Within r2SCAN, CuZn2GaS4 [I-42m] is found to have a ΔHf of -0.85 eV atom⁻¹.
Ba₂MgO₃ [C2/c, monoclinic] was studied in r2SCAN, where its ΔHf equals -2.80 eV atom⁻¹.
Y₃In₅ [Cmcm, orthorhombic] was studied in r2SCAN, where its ΔHf equals -0.62 eV atom⁻¹.
orthorhombic GeS2 [Fdd2] was studied in r²SCAN+rVV10, where its ΔHf equals -0.39 eV atom⁻¹. Measurements on GeS2 (phase not stated) find a formation enthalpy of -125.4 kJ/mol (298 K).
CdIn₂F₄ [I4/mmm, tetragonal] was studied in r²SCAN+rVV10, where its ΔHf equals -1.99 eV atom⁻¹.
Within r²SCAN+rVV10, GeSe3 [P21/m] is found to have a ΔHf of -0.03 eV atom⁻¹.
Within r²SCAN+rVV10, Ta₃MoS₈ [R3m, rhombohedral] is found to have a ΔHf of -1.15 eV atom⁻¹.
FeSb₂Se₄ [C2/m, monoclinic] was studied in r²SCAN+rVV10, where its ΔHf equals -0.28 eV atom⁻¹.